Computed values

When Mo substituting for Al at the Σ3 (111)[1-10] symmetric tilt grain boundary in CsCl-type IrAl (substituting on the most compressed Al site, one solute atom per 0.62 nm²) is calculated with r2SCAN (remark: not checked against measurements), the segregation energy from a substitutional site in bulk IrAl (negative if bound) is -1.27 eV.